r²SCAN run on Hf₃Nb₂Sb₃ (I4cm) finished: density = 10.84 g/cm3, formation energy ΔE_cp relative to the most competing phases = 120 meV per atom, cohesive energy per atom = 5.35 eV/atom, electronic density of states at the Fermi level N(E_F) = 0.51 per eV per atom
r2SCAN+rVV10 run on Te₂₄O₄₉ (P1) finished: density = 5.75 g/cm3, formation energy ΔE_cp relative to the most competing phases = 41 meV per atom, cohesive energy per atom = 3.80 eV/atom
r²SCAN run on Al₂Ti₈N₇ (R3̄m) finished: density = 4.84 g/cm3, formation energy ΔE_cp relative to the most competing phases = 43 meV per atom, cohesive energy per atom = 6.27 eV/atom, electronic density of states at the Fermi level N(E_F) = 0.40 per eV per atom
r²SCAN run on MnAl4 (Im-3m) finished: density = 3.03 g/cm3, formation energy ΔE_cp relative to the most competing phases = 174 meV per atom, cohesive energy per atom = 3.53 eV/atom, electronic density of states at the Fermi level N(E_F) = 0.28 per eV per atom; vs measured: MnAl4 (phase not stated): density = 3.624 g/cm³ (X-ray)
r²SCAN run on Mn₃Co₇Si₂ (Immm) finished: density = 7.86 g/cm3, formation energy ΔE_cp relative to the most competing phases = 29 meV per atom, cohesive energy per atom = 4.68 eV/atom, electronic density of states at the Fermi level N(E_F) = 0.26 per eV per atom
r²SCAN run on Sr2NiTaO6 (I4/m) finished: density = 7.07 g/cm3, formation energy ΔE_cp relative to the most competing phases = 28 meV per atom, cohesive energy per atom = 6.07 eV/atom
r²SCAN run on RbBa₂VO₅ (I4/mcm) finished: density = 5.04 g/cm3, formation energy ΔE_cp relative to the most competing phases = 60 meV per atom, cohesive energy per atom = 5.42 eV/atom
r²SCAN run on KGaF₄ (Pnma) finished: density = 3.53 g/cm3, cohesive energy per atom = 4.23 eV/atom
r²SCAN run on CaLaAgHgO₄ (P2/c) finished: density = 6.24 g/cm3, formation energy ΔE_cp relative to the most competing phases = 17 meV per atom, cohesive energy per atom = 4.73 eV/atom
r²SCAN run on ZrAl2Sn (I4/mmm) finished: density = 5.72 g/cm3, cohesive energy per atom = 4.38 eV/atom, electronic density of states at the Fermi level N(E_F) = 0.319 per eV per atom
r²SCAN run on Sr₃InN₃ (P6₃/m) finished: density = 4.87 g/cm3, formation energy ΔE_cp relative to the most competing phases = 71 meV per atom, cohesive energy per atom = 3.77 eV/atom
r²SCAN run on AuTaWO6 (C2221) finished: density = 8.90 g/cm3, formation energy ΔE_cp relative to the most competing phases = 59 meV per atom, cohesive energy per atom = 6.23 eV/atom
r2SCAN+U run on Fe₆Sb₆O₁₇ (P4̄) finished: density = 5.30 g/cm3, formation energy ΔE_cp relative to the most competing phases = 50 meV per atom
r²SCAN run on MgZr₂Nb₂Al₅ (R3̄m) finished: density = 4.94 g/cm3, formation energy ΔE_cp relative to the most competing phases = 55 meV per atom, cohesive energy per atom = 4.80 eV/atom, electronic density of states at the Fermi level N(E_F) = 0.52 per eV per atom
r²SCAN run on Na2Mn13Ge3 (I4/mmm) finished: density = 5.29 g/cm3, formation energy ΔE_cp relative to the most competing phases = 24 meV per atom, cohesive energy per atom = 3.18 eV/atom, electronic density of states at the Fermi level N(E_F) = 0.40 per eV per atom
r2SCAN+rVV10 run on Cs₆NbSb₃ (P2₁/m) finished: density = 4.66 g/cm3, formation energy ΔE_cp relative to the most competing phases = 117 meV per atom, cohesive energy per atom = 2.44 eV/atom